DFT results

## 3C-gallium monophosphide, defect pair of a sulfur-on-phosphorus substitution and a nitrogen-on-phosphorus substitution, charge +1, Cs symmetry, local vibrational mode: the 2nd highest of 3
RPBE at r2SCAN's lattice results
harmonic vibrational frequency (64-site supercell, single k-point): 473 cm-1

## (0001) face of wurtzite-structure ZnO after hydroxylation, carrying 5.6 OH bridges per nm², In atom (in C2H7InNO; bonded to O and N, and to 2 O of the surface) of the adsorbed product of the step O-In(NMe2)2* + H2O → O-In(NMe2)(OH)* + HNMe2 (earlier: In(NMe2)3 monomer binds at O-H and loses NMe2 as HNMe2), coverage 0.92 × 10¹⁴ cm⁻²
PBEsol ΔSCF on r2SCAN+rVV10 geometries results
remark: its lab check passed, but had no case like this; the slab has an unscreened polarization field; the slab's own field lowers the top's lines by roughly 0.2 eV against the substrate's; its calibration, in a metal, may not carry over; the product may have lower forms
In 3d5/2 BE (vs. E<sub>vac</sub> of the adsorbate-free surface, one-point calibration to experiment): 447.41 eV

## α-cristobalite SiO<sub>2</sub>(101) slab with a surface F density of 4.9 atoms/nm², C atom (in C9H17N2Zr; bonded to 3 H and N; one of 4 alike) of reacted ZrCp(NMe2)3 (split into C9H17FN2Zr (with F from the slab, with no bond to the surface) and C2H6N (on Si)), coverage 0.61 × 10¹⁴ cm⁻²
HSE06 ΔSCF on r2SCAN+rVV10 geometries results
remark: its lab check passed, but had no case like this; other products may be lower
C 1s BE (vs. E<sub>vac</sub> of the adsorbate-free surface, one-point calibration to experiment): 291.27 eV

## wurtzite Al<sub>0.67</sub>Sc<sub>0.33</sub>N(0001) film sandwiched between Ti-terminated TiN(111) electrodes under short-circuit conditions, 8 cation planes thick, ordered alloy with zigzag chains of the rarer cation, rock-salt TiN strained to fit the film, abrupt single-domain model, polarized from bottom to top, with one N moved from the film's outermost layer into the electrode at the top interface, one per 55 Å², neutral cell
RPBE on r2SCAN+rVV10 geometries results
remark: not checked against measurements; the electrode is strained by up to 5.6%
reaction energy for nitrogen transfer from the film into the electrode: 7.73 eV

## tetragonal germanium oxide, palladium-on-germanium substitution, most stable configuration of each charge state
HSE06 results
remark: not checked against measurements
relaxation volume in charge state 0: 3.4 Å3
dE_f/dε for biaxial strain in the (001) plane, tension positive, q = 0: -29 meV/%
formation energy change per unit tensile strain under [100] uniaxial stress, defect charge 0: -8 meV/%

## alpha-gallium mononitride, boron interstitial, q = +1
r2SCAN results
d<sub>NN</sub>(B–N): 1.28 angstrom
spring constant for stretching between boron and the closest nitrogen atom: 67.2 eV/Å²
d<sub>NN</sub>(B–Ga): 1.93 angstrom
spring constant for stretching between boron and the closest gallium atom: 15.9 eV/Å²
distance from B to each of its 2nd to 4th closest Ga neighbours: 2.47 angstrom
k<sub>stretch</sub>(B–Ga) for the 2nd–4th closest Ga atoms to B: 2.6 eV/Å²

## AlCTa<sub>2</sub> in P6<sub>3</sub>/mmc, no. 194, rhodium diffusion via vacancies, substituting for Al, as a complex with a vacant Al site
RPBE on r2SCAN geometries results
remark: the same calculation in r2SCAN missed its lab check; diffusion in real samples may be far faster
activation energy for diffusion including the vacancy formation energy relative to bulk aluminum: 3.56 eV

## AlAs<sub>8</sub>Ga<sub>7</sub> in F-43m, no. 216, silver-on-aluminum substitution, alloy with ordered site occupancies
r2SCAN results
nearest-neighbour Ag–As distance, charge state -1: 2.51 angstrom
Ag displacement from the ideal lattice site, charge state -1: 0.05 angstrom
nearest-neighbour Ag–As distance, charge state -2: 2.49 angstrom
Ag displacement from the ideal lattice site, charge state -2: 0.02 angstrom

## surface reaction AlI<sub>3</sub>(ads) → AlI<sub>2</sub>(ads) + I(ads) on Al/Co-terminated CoAl(110) initially covered with PF<sub>3</sub> at 3.3 per nm², periodic surface cell of 0.91 square nanometres
RPBE//rev-vdW-DF2 results
remark: an adsorbed state may be short-lived; the layer rearranges into a higher form than its reference, and a lower one may exist
activation energy from the adsorbed reactant: 0.59 eV

## 4H-carborundum, defect pair of a vanadium-on-silicon substitution and a fluorine-on-carbon substitution, 4H host, C-sublattice h site and Si-sublattice k site, +1 charge state, spin-3/2, near-C1 symmetry
HSE06 results
remark: this charge is never the stable one; a state with opposed spins is lower; the ground state is unsure
total net spin on carbon atoms: 0.19 electrons
total net spin on fluorine atoms: 0.14 electrons
total net spin on silicon atoms: 0.66 electrons
total net spin on vanadium atoms: 2.01 electrons

## clean Ta(110) surface, reacted HF (split into F (on Ta) and H (on Ta)), coverage 0.81 × 10¹⁴ cm⁻²
r2SCAN on r2SCAN+rVV10 geometries results
remark: other products may be lower
Φ (with adsorbate): 4.80 eV

## cassiterite (tin(IV) oxide), chromium-on-tin substitution, charge -1, spin 3/2, about D2h symmetry, nucleus: Cr with 6 O at 2.02 to 2.03 Å, part of the defect and with the most spin
PBEsol on HSE06 geometries results
remark: not a gapped ground state in this method
site spin magnetisation (Voronoi-cell integration): 2.569 electrons